We ran DFT (r2SCAN) on MnCoRuZn (F-43m) and found that its interband part of Im ε(ω) at a photon energy of 3 eV is 23 and its interband part of Im ε(ω) at a photon energy of 5 eV is 7.7.